crystal	case	theory	remark	p-orbital spin population in the atom's PAW sphere [electrons]
low quartz (silica)	$\mathrm{Tc_{Si}}$, charge +2, spin 1/2, about C2 symmetry, nucleus: O with 1 Si at 1.74 Å and 1 Tc at 1.74 Å, 1.74 Å from the atom with the most spin, mean of 2 alike	HSE	-	0.076
monoclinic hafnium oxide	$\mathrm{C_{i}}$, charge -1, spin 1/2, about C1 symmetry, nucleus: O with 3 Hf at 2.03 to 2.15 Å, 2.65 Å from the atom with the most spin	HSE	this charge is never the stable one	0.028